First-principles data

r2SCAN meta-GGA predicts that MnRhCoSi [F-43m] (remark: without LO-TO splitting) has a highest optical phonon frequency at Γ of 286 1/cm.
MACE-MPA-0+D3(BJ) (machine-learned potential) predicts that CdV<sub>2</sub>O<sub>6</sub> [Amm2] (remark: without LO-TO splitting) has a highest optical phonon frequency at Γ of 1011 1/cm.